Within r2SCAN meta-GGA, a platinum atom occupying a tantalum lattice site in B-tantala is found to have a net atomic charge of Pt from Bader analysis, defect charge state -3 of 1.11 e.
Within r2SCAN meta-GGA, a platinum substitutional in cubic carbon (space group Fd-3m) (remark: this charge state isn't settled) is found to have a net atomic charge of Pt from Bader analysis, defect charge state -1 of 0.31 e.
Within r2SCAN meta-GGA, interstitial Pt in ZrO2 (space group Pca21) (remark: this charge state isn't settled) is found to have a net atomic charge of Pt from Bader analysis, defect charge state +5 of 1.47 e, a net atomic charge of Pt from Bader analysis, defect charge state +4 of 1.45 e, a net atomic charge of Pt from Bader analysis, defect charge state +2 of 0.75 e, a net atomic charge of Pt from Bader analysis, defect charge state 0 of -0.02 e and a net atomic charge of Pt from Bader analysis, defect charge state -4 of -1.21 e.
A platinum atom occupying an indium lattice site in rhombohedral indium gallium zinc oxide (space group R3m) was studied in r2SCAN meta-GGA, where its net atomic charge of Pt from Bader analysis, defect charge state +1 equals 1.61 e.
A platinum interstitial in A-lanthana was studied in r2SCAN meta-GGA, where its net atomic charge of Pt from Bader analysis, defect charge state +4 equals 1.35 e, its net atomic charge of Pt from Bader analysis, defect charge state +2 equals 0.72 e and its net atomic charge of Pt from Bader analysis, defect charge state 0 equals -0.12 e.
Within r²SCAN+rVV10, interstitial Pt in 2H-MoS2 (space group P63/mmc) is found to have a net atomic charge of Pt from Bader analysis, defect charge state 0 of 0.08 e.
A platinum interstitial in wurtzite zinc oxide was studied in r2SCAN meta-GGA, where its net atomic charge of Pt from Bader analysis, defect charge state +4 equals 1.48 e and its net atomic charge of Pt from Bader analysis, defect charge state +2 equals 0.70 e.
Within r²SCAN+rVV10, a platinum interstitial in h-boron nitride (remark: this charge state isn't settled) is found to have a net atomic charge of Pt from Bader analysis, defect charge state +2 of 0.62 e.
Within r2SCAN meta-GGA, interstitial Pt in α-quartz SiO2 (space group P3221) is found to have a net atomic charge of Pt from Bader analysis, defect charge state +2 of 0.95 e, a net atomic charge of Pt from Bader analysis, defect charge state +1 of 0.52 e, a net atomic charge of Pt from Bader analysis, defect charge state 0 of -0.18 e and a net atomic charge of Pt from Bader analysis, defect charge state -2 of -1.35 e.
A platinum atom occupying a carbon lattice site in 3C-silicon carbide (space group F-43m) was studied in r2SCAN meta-GGA, where its net atomic charge of Pt from Bader analysis, defect charge state +2 equals -1.78 e, its net atomic charge of Pt from Bader analysis, defect charge state +1 equals -1.82 e and its net atomic charge of Pt from Bader analysis, defect charge state 0 equals -1.82 e.
Within HSE06 hybrid DFT, interstitial platinum within the layer of free-standing single-layer 2H-WSe2 (remark: the same atoms are lower as another defect; such sites, shapes and spins missed their lab check) is found to have a Pt Bader charge, charge state 0 of -0.60 e, an overall spin moment when the charge is -1 of 1 Bohr magnetons, a nearest-neighbor distance of the Pt atom (to Se) in the -1 charge state of 2.33 angstrom and a Pt Bader charge, charge state -1 of -0.57 e.